First-principles data

We ran r²SCAN on TaWMo (Fmm2, orthorhombic) and found that its net magnetization is 0.00 μ_B/atom. We ran r2SCAN+rVV10 on Ba2CaSb2 (P2_1/c, monoclinic) and found that its net magnetization is 0.00 μ_B/atom.